Simulation summary

DFT-r2SCAN gives CsK(ClO4)2 (space group R-3m) a magnetization M of 0.00 μB per atom.